Calculated properties

When Ni incorporated on the Sn sublattice (NiSn) in rutile tin(IV) oxide (P42/mnm) (charge +1, spin 1/2, about C2v symmetry, nucleus: Sn with 6 O at 2.06 to 2.09 Å, 4.89 Å from the atom with the most spin, mean of 4 alike) is calculated with HSE06 (remark: the isotropic part lacks core polarization), the A(¹¹⁹Sn) principal value (smallest in magnitude) is 8.81 MHz, the A(¹¹⁹Sn) principal value (middle in magnitude) is 10.3 MHz and the largest-magnitude principal value of the ¹¹⁹Sn hyperfine tensor is 10.4 MHz.